Calculated properties

Calculations on Mn3Rh2Pt in P-3m1 with PBEsol yield a bulk modulus of 200 GPa.
With PET-OMAD-S (machine-learned potential), we obtain for Sc$_4$HfRu in P4/mmm, No. 123 a bulk modulus of 66 GPa.
With PBEsol, we obtain for Ta$_5$Sn in Cmmm, No. 65 a bulk modulus of 196 GPa.
With PET-OMAD-S+D3(BJ) (machine-learned potential), we obtain for Cu4Hg2Ge2Te7S in P1 a bulk modulus of 59 GPa.
Calculations on SrZrAs$_2$O$_8$ in C2/m, No. 12 with r2SCAN yield a bulk modulus of 56 GPa.
With rev-vdW-DF2, we obtain for CdPbS$_2$ in C2/m, No. 12 a bulk modulus of 60 GPa.
Calculations on YWN2 in Pnma with MACE-MPA-0 (machine-learned potential) yield a bulk modulus of 223 GPa.
With r2SCAN, we obtain for CsRbPdH$_4$ in P$\bar{4}$n2, No. 118 a bulk modulus of 13 GPa.
Calculations on LaYIrGa in Amm2, No. 38 with PET-OMat-S (machine-learned potential) yield a bulk modulus of 75 GPa.
Calculations on CuAgSn$_2$Zn$_2$Mn$_2$Se$_8$ in C2, No. 5 with SevenNet-0 (machine-learned potential) yield a bulk modulus of 45 GPa.
Calculations on Sc$_6$ZnBi$_2$ in P$\bar{6}$2m, No. 189 with PBEsol yield a bulk modulus of 72 GPa.
Calculations on BiYO$_3$ in Pna2$_1$, No. 33 with MACE-MPA-0 (machine-learned potential) yield a bulk modulus of 83 GPa.